First-principles data

crystal, case, method, remark, result
amorphous In-Zn-O with In:Zn = 1:3, "O atom (bonded to 2 In and 2 Zn; 3.73 Å from the defect) at an O vacancy holding two H (charge +2; as one H on metal and a hydroxyl; the missing O was bonded to 1 In and 3 Zn; nearest metals Zn at 1.9 Å, Zn at 1.9 Å, In at 2.4 Å, Zn at 2.5 Å and Zn at 3.0 Å)", LAK on r²SCAN geometries, such values missed their lab check; a learned potential made the glass, C_Q(¹⁷O) 3.10 MHz
amorphous Al2O3 with 7.2 OH per nm², "full inhibitor layer of pyrrole (bound by pyrrole + OH* → C4H4N* + H2O), 1.11 nm² cell, 2.7 molecules per nm²", ωB97M-V//r²SCAN+rVV10, r2SCAN+rVV10 missed its lab check on layers' densities and losses; one patch of a glass that a learned potential made; sensitive to the site; the slab has a lower form; this layer may not form, mean reaction energy per molecule 0.10 eV; reaction energy for re-adsorption of the most weakly bound molecule 0.14 eV
chlorine-passivated Si(100)-2×1 surface with one chlorine atom on each dimer atom, "etch step (*Si)2(*SiCl)Si• + SF6(g) → (*Si)2(*SiCl)SiF + SF5(g) (the dangling bond taking F from SF6), 1.18 nm² supercell", r²SCAN+rVV10, this method missed its lab check on barriers; semilocal DFT tends to lower or remove radicals' barriers, "activation energy from the adsorbed state 0.35 eV; energy of the transition state with respect to the infinitely separated reactants 0.12 eV; ΔE‡_rev (adsorbed products → TS) 1.88 eV; effective activation energy Ea,eff (largest rise from any state to any subsequent state, desorption included) 0.35 eV"
gas-phase dissociative ionization e⁻ + RhCp(CO)2 → RhCp(CO) + CO⁺ + 2 e⁻, -, ωB97M-V//ωB97X-D3(BJ), not checked against measurements; a ground state's spin is unsure, 0 K thermochemical limit for the reaction 16.34 eV
bare TiSi2 (C54) (001), "reaction HfCl4 → HfCl4* (between the inhibitors) at a full inhibitor layer of (dimethylamino)trimethylsilane (bound by SiMe3(NMe2) → SiC3H9* + C2H6N*; 1.3 per nm²), at a gas pressure of 10 Pa, in a 1.57 nm² simulation cell", transition-state theory on r²SCAN+rVV10, "not checked against measurements; from a constrained structure, not a true saddle; the inhibitors move aside, over an unknown barrier; the slab has a lower form; the top may be a constrained point on the way into the layer; with estimated vibrations", Arrhenius activation energy referenced to the adsorbed state at 250 °C 0.06 eV; log10 of the first-order pre-exponential factor for reaction of the adsorbed species in s⁻¹ at 250 °C 13.5; log10(k/s⁻¹) from the adsorbed state at 250 °C 12.8; log10 of the back-reaction rate constant in s⁻¹ at 250 °C -3.1; log10 of the fraction of impinging molecules that react at 250 °C -0.1
NO adsorbed on Ni/Si-terminated NiSi(111), -, optB88-vdW//rev-vdW-DF2, the same calculation in rev-vdW-DF2 missed its lab check, E_ads (negative if bound) -2.85 eV; formation energy w.r.t. NH3(g) + H2O(g) + H2(g) 1.25 eV
2H-WS2 (P63/mmc) with Ta on 12.5% of the W sites (2.3×10²¹ cm⁻³), "bulk layered crystal, periodic array of neutral dopants, at the undoped r2SCAN+rVV10 lattice, no spin-orbit coupling", r²SCAN on r²SCAN+rVV10 geometries, not checked against measurements, "energy shift of the top of the valence band on doping, with the cores of the host atoms lined up 0.237 eV; VBM spectral weight 93 %; Ta share of the VB edge 10 %; shift of the conduction band minimum on doping, referenced to the host atomic cores 0.108 eV; spectral weight PKm(k) of the conduction band edge state 92 %; fraction of the conduction band edge state on tantalum 1.9 %"
"surface-bound SiH4 on PtSi (011) in the b < a < c axis setting, Si-terminated", -, detailed balance with unit sticking on r²SCAN+rVV10//rev-vdW-DF2, the same calculation in rev-vdW-DF2 missed its lab check on binding energies, log10 k_des (s⁻¹) at 200 °C 11.6; log10 k_des (s⁻¹) at 300 °C 11.8; log10 k_des (s⁻¹) at 400 °C 11.9
MeOH adsorbed on bare anatase TiO2(101), "undissociated, 0.86 molecules/nm²", RPBE-D3//r²SCAN+rVV10, -, adsorption energy E_ads (negative = exothermic) -0.94 eV
gaseous WBr4, name: tungsten tetrabromide, binary-encounter-Bethe (BEB) theory on Hartree-Fock orbitals with an ωB97M-V threshold, not checked against measurements; Hartree-Fock's electronic state may differ from DFT's, "electron-impact ionization rate constant (Maxwellian EEDF, Te = 2 eV) 6.6e-16 m³/s; electron-impact ionization rate constant (Maxwellian EEDF, Te = 3 eV) 4.9e-15 m³/s; electron-impact ionization rate constant (Maxwellian EEDF, Te = 5 eV) 3.1e-14 m³/s; electron-impact ionization rate constant (Maxwellian EEDF, Te = 10 eV) 1.5e-13 m³/s"
the first intermediate in the aqueous oxidation of the Ga-As bond of Ga(OH)2(H2O)-AsH2 (a cluster model of GaAs) by H2O2, "4 further explicit waters, etchant at 1 mol/L, multistep oxidation; at this point: with the bond whole and no new group other than water on the metal after the oxidant has split", ωB97M-V/SMD//B3LYP-D4, -, WBI(Ga–As_leaving) 0.74; IAO atomic charge at the Ga centre 1.15 e; net atomic charge of the leaving As from IAO population analysis 0.87 e
monoclinic HfO2, "Os on the Hf site, total magnetization (μB): 1 for q = -1, 0 for q = -2", r2SCAN, such values missed their lab check, "ΔE_rel at q = -1, initial geometry q = -2 1.09 eV; mean number of phonons emitted (Huang–Rhys factor) on relaxing in charge state -1 from the charge -2 geometry 39; effective vibrational quantum ħΩ at charge -1 along the generalized coordinate Q between charge states -1 and -2 22 meV; ΔE_rel at q = -2, initial geometry q = -1 0.93 eV; mean number of phonons emitted (Huang–Rhys factor) on relaxing in charge state -2 from the charge -1 geometry 37; effective vibrational quantum ħΩ at charge -2 along the generalized coordinate Q between charge states -1 and -2 19 meV"
Cl_O defect in a-In-Ga-Zn-O with a cation ratio of In:Ga:Zn = 2:3:1, "Fermi energy set to the CBM, with respect to ½Cl2 and ½O2", HSE06 (relaxed in HSE06), "a learned potential made the glass; not checked against measurements; some of its traps are shallow in r2SCAN, and may ionise in a larger cell", site-to-site variation (standard deviation) of ΔHf for the defect with charge -1 0.59 eV
bare Cu(111), "reaction HfCp(NMe2)3 → C11H22HfN3* + H* (by C-H scission; HfCp(NMe2)3 = (cyclopentadienyl)tris(dimethylamido)hafnium) at a full inhibitor layer of aniline (bound by aniline → C6H6N* + ½ H2; 5.4 per nm²), less one molecule per cell,, 1.48 nm² cell", r²SCAN+rVV10, an unconfirmed saddle, net Bader charge of the reacting Cu atom at the TS -0.02 e; net Bader charge of the reacting C atom at the TS 0.55 e; net Bader charge of the reacting H atom at the TS -0.20 e
the reaction Al(CH3CH(CH2)CH3)2(Me-amd)* → Al(CH3CH(CH2)CH3)(Me-amd)* + CH3CH(CH2)CH3* on Al/Co-terminated CoAl(110), "Me-amd: N,N'-dimethylacetamidinate", RPBE//rev-vdW-DF2, the saddle has no imaginary mode on a rigid slab, energy of the activated complex relative to the reactant in the gas phase 1.18 eV
hafnon (HfSiO4), "P on the Si site complexed with N on the O site, q = -2, point group Cs", HSE06 at r²SCAN's lattice, -, P–N bond length at the defect 1.566 angstrom